formula; symmetry; case; method; remark; calculated band gap [eV]; measured
orthorhombic BaH4Mg; Cmcm, #63; -; HSE06 hybrid DFT; -; 3.21; -
rhombohedral Ag3Bi5Br12; R3, #146; -; r2SCAN meta-GGA; -; 1.81; -
Ni2Sn; P63/mmc; -; r2SCAN meta-GGA; -; 0.00; -
tetragonal Au2NaS4Ta; I-42m, #121; -; r²SCAN+rVV10; -; 1.23; -
hexagonal Cl3TlZn; P63/mmc, #194; -; HSE06 hybrid DFT; -; 4.57; -
tetragonal CdCsLiS2; I-4m2, #119; -; r²SCAN+rVV10; -; 2.70; -
tetragonal CF6Rb2; P-4, #81; -; HSE06 hybrid DFT; -; 6.87; -
RaMg2Bi2; P-3m1; -; HSE06 hybrid DFT; -; 0.85; -
orthorhombic Ca2Si; Pnma, #62; -; DD-r²SCANH; -; 0.82; band gap 0.9 eV (298 K)
Tl2Ta2O7; Fd-3m; -; r2SCAN meta-GGA; -; 0.00; -
rhombohedral InSe14Sm6Tl7; R-3, #148; start: r²SCAN; GW (G₀W₀@r²SCAN); 4f levels left out; 1.44; -
Cs2Cd2O3; C2/m; -; HSE06 hybrid DFT; -; 2.23; -